{"formula": "In at the coincidence interface of Mo(001) with TiN(001)", "case": "substituting for Mo 1.2 Å from the interface plane, one solute atom per 0.79 nm², matched at 8:9 surface cells, rotated by 45°, TiN strained by -0.7% and -0.7%", "xc": "DFT (r2SCAN)", "remark": "not checked against measurements; an idealized interface, with no sites tried inside the TiN", "solute segregation energy, referenced to a substitutional site in bulk Mo (negative values favour segregation) [eV]": -0.63}
{"formula": "Ni at the coincidence interface of Mo(110) with N-terminated wurtzite AlN(000-1)", "case": "one solute atom per 0.84 nm², matched at 6:5 surface cells, rotated by 19.5°, AlN strained by 1.4% and -0.6%", "xc": "DFT (PBEsol)", "remark": "not checked against measurements; an idealized interface, with no sites tried inside the AlN", "energy change on moving the solute from a substitutional site in bulk Mo to the most stable segregation site [eV]": -0.93}
{"formula": "Y at the Σ5 (210)/[001] symmetric tilt GB in body-centred cubic Mo", "case": "solute on the Mo site 2.4 Å away from the interface plane, boundary area of 0.89 nm² per solute atom", "xc": "DFT (r2SCAN)", "remark": "this method missed its lab check", "solute segregation energy, referenced to a substitutional site in bulk Mo (negative values favour segregation) [eV]": -0.58}
{"formula": "Mg at the coincidence interface of Mo(110) with N-terminated WC-type TaN(0001)", "case": "substituting on the most compressed Mo site, one solute atom per 1.05 nm², matched at 15:14 surface cells, rotated by 0.4°, TaN strained by 1.4% and -0.7%", "xc": "DFT (r2SCAN)", "remark": "not checked against measurements; an idealized interface, with no sites tried inside the TaN", "solute segregation energy, referenced to a substitutional site in bulk Mo (negative values favour segregation) [eV]": -0.67}
{"formula": "W at the coincidence interface of Mo(110) with two sheets of graphene", "case": "one solute atom per 1.12 nm², matched at 16:22 surface cells, rotated by 6.2°, graphene strained by -0.1% and -2.6%", "xc": "rev-vdW-DF2", "remark": "not checked against measurements; an idealized interface, with no sites tried inside the graphene", "energy change on moving the solute from a substitutional site in bulk Mo to the most stable segregation site [eV]": -0.01}
{"formula": "Cr-decorated Mo(110)–bcc Ta(110) coincidence interface", "case": "one solute per 0.63 nm² of interface, lattice-matched at 9:8 surface cells with a 19.5° twist, mismatch strain of 1.1% and 1.1% taken up by Ta", "xc": "RPBE", "remark": "not checked against measurements; an idealized interface, with no sites tried inside the Ta; an atom of the conductor has entered the other material", "energy change on moving the solute from a substitutional site in bulk Mo to the most stable segregation site [eV]": -0.27}